Computed values

## V_O near the m-HfO2(001)/a-SiO2 interface, 6.0 Å into the amorphous SiO2 from interface 1, total charge 0, reaction: Si-Si + HCl → Si-Cl + H-Si
HISS + transition-state theory with a kT/h prefactor results
remark: one path at one site in one model; the reactants have a lower arrangement; not checked against measurements
log10 of the zero-point-corrected forward rate per second (at 125 °C): -4.2
log10 of the zero-point-corrected forward rate per second (at 400 °C): 3.0

## pristine Mo(100) after an uptake of 2.5 N atoms nm⁻², recoil ejection of N from the surface, 7.974 eV N recoil perpendicular to and away from the surface, outermost site, 5 N–Mo surface bonds, cell area 0.79 nm², 0 K, one run
r2SCAN molecular dynamics results
kinetic energy of the N along the normal (at 5.28 fs): 6.64 eV
kinetic energy of the N along the normal (at 11.43 fs): 4.21 eV
kinetic energy of the N along the normal (at 18.12 fs): 2.21 eV
kinetic energy of the N along the normal (at 30 fs): 0.93 eV
kinetic energy of the N along the normal (at 46.42 fs): 0.52 eV
kinetic energy of the N along the normal (at 68.87 fs): 0.34 eV

## bare (0001)-oriented cobalt surface, C atom (bonded to H, 2 C and Ru; C-C 1.42 Å, C-Ru 2.20 Å; one of 6 alike) of intact adsorbed (benzene)(1,3-cyclohexadiene)ruthenium, coverage 1.19 × 10¹⁴ cm⁻²
RPBE ΔSCF on r2SCAN+rVV10 geometries results
remark: not checked against measurements; partly dissociated, with a bond stretched by over 18%; a charge-transfer final state, so the main line may lie higher
core-level C 1s binding-energy shift (relative to C bonded to H, 2 C and Ru in gaseous Ru(C6H6)(chd), a mean over 6 such atoms, after adding the adsorbate-free surface's work function): -0.44 eV

## dimerized Si(100)-(2×1) with one terminal Si-Cl bond per dimer atom, etch step (*Si)2SnCl2 + Cl2(g) → (*Si)SnCl3 + *SiCl (Cl2 breaking the Sn-Si back bond; once the site has reacted with 1 Cl2; Sn in place of the reacting Si atom), 1.18 nm² supercell
HSE06-D3(BJ)//r2SCAN+rVV10 results
remark: includes the strain of a crowded layer; its k-points omit Γ, so the gap may be too wide
theoretical gap of the thin slab with its surface states (before the step): 1.77 eV
highest occupied level of the slab (before the step, relative to vacuum): -6.50 eV
lowest unoccupied level of the slab (before the step, relative to vacuum): -4.73 eV

## the gas-phase silylation WBr5 + SiH2Cl2 → W(SiHCl2)Br4 + HBr
ωB97M-V//ωB97X-D3(BJ) results
remark: not checked against measurements; strong spin-orbit coupling is left out
activation enthalpy at 298 K (from separated reactants, doublet path): 108.3 kJ/mol

## reaction C2H4* → 2 CH2* on Si-terminated PtSi(011) (axes b < a < c) precovered with 15.8 Si per nm², 1.58 nm² surface supercell
RPBE//rev-vdW-DF2 results
remark: not checked against measurements; the surface itself rearranges; the layer rearranges into a higher form than its reference, and a lower one may exist; the search may have missed a lower arrangement of the layer
reaction energy (each species adsorbed separately): 0.19 eV

## SiH2OC(CF3)(CHC(CF3)(O)) adsorbed on the Rh(100) surface
rev-vdW-DF2 results
remark: some starts fell apart, so it may be short-lived
shortest bond from adsorbate O to surface Rh: 2.01 Å
shortest bond from adsorbate C to surface Rh: 2.08 Å
shortest bond from adsorbate Si to surface Rh: 2.34 Å
longest O-C bond length within the adsorbate: 1.39 Å
longest C-C bond length within the adsorbate: 1.54 Å
O-Si bond length within the adsorbate: 1.77 Å

## 1st TS of Al-Sb scission in AlSb wet etching (etchant HF, water solvent, cluster model Al(OH)2(H2O)-SbH2), 3 further explicit waters, etchant at 1 mol/L, a path on which the metal first binds the new group; at this point: Al-F forms and H transfer
B3LYP-D4/C-PCM results
magnitude of the imaginary frequency: 68 cm-1

## clean (-111) face of HfO2 in the monoclinic phase, C atom (in C4H12NSi; bonded to 2 H, N and C; one of 2 alike) of the adsorbed product of the step SiH2(NEt2)2 → SiH2(NEt2)* + NEt2*, coverage 0.76 × 10¹⁴ cm⁻²
PBEsol ΔSCF on r2SCAN+rVV10 geometries results
remark: not checked against measurements; the product may have lower forms
core-level C 1s binding-energy shift (relative to C bonded to 2 H, N and C in gaseous SiH2(NEt2)2): 0.03 eV

## gas-phase dissociative electron attachment e⁻ + Sb(OH)(OiPr)2 → Sb(OiPr)2 + OH⁻
PBE0-D3(BJ)//ωB97X-D3(BJ) results
remark: not checked against measurements
thermochemical threshold energy at 0 K: 2.13 eV

## monoclinic ZrO2 (space group P21/c), Pt on Zr's site, net spin 0 μB at charge 0 and 1 μB at charge -1
HISS + one-dimensional multiphonon theory with HSE06 coupling results
remark: one charge is never the lowest (negative U); from an extrapolated curve; depends on where the coupling is taken; such values missed their lab check badly, and real capture can be far faster
direct multiphonon capture cross-section at 300 K (electron capture at charge 0): 1.1e-15 cm²

## initially bare ZrN(100), after adsorbing 9.5 I per nm², reaction HI(g) → I(surface) + 1/2 H2(g), 0.84 nm² cell
rev-vdW-DF2//r2SCAN+rVV10 results
remark: not checked against measurements
mean reaction energy (from zero up to this coverage): -1.32 eV

## a-GaZnO (Ga:Zn = 1:1), Zn atom (bonded to 4 O at 1.89 to 2.22 Å), melt-quench model no. 7, without defects
LAK on r2SCAN geometries results
remark: such values missed their lab check; a learned potential made the glass
quadrupole coupling C_Q of ⁶⁷Zn: 46.6 MHz

## tantalum heminitride (space group P-3m1), random substitution of nitrogen by fluorine, c = 12.1/100 per lattice site, or 36% relative to N sites only
LDA on PBEsol geometries results
remark: the lattice partly rebuilt itself on relaxing; a cell changed shape, which a film might not allow
density of states at the Fermi level: 0.49 states/(eV atom)

## short-circuited Ir(111)/Hf0.5Zr0.5O2(111)/Ir(111) capacitor with the film in the ferroelectric Pca2_1 phase, 6 cation planes thick, ordered alloy, fcc Ir strained to fit the film, abrupt single-domain model, polarization counted from cubic fluorite, with 1 O added for each outermost cation at its top interface, polarized toward the top interface
r2SCAN+rVV10 results
remark: the same calculation in HSE06 missed its lab check
electron barrier (interface that the polarization points away from): 2.22 eV
electron barrier (interface that the polarization points toward): 3.17 eV
hole barrier (interface that the polarization points away from): 2.37 eV
hole barrier (interface that the polarization points toward): 1.42 eV

## bare anatase TiO2(101), reaction SiCl4 → SiCl3* + Cl* (dissociative adsorption), 1.16 nm² surface cell
HSE06-D3(BJ)//r2SCAN+rVV10 results
remark: not checked against measurements
adsorption energy before reaction (negative if bound): -0.83 eV
reaction energy (from the separated reactants to the product): -1.78 eV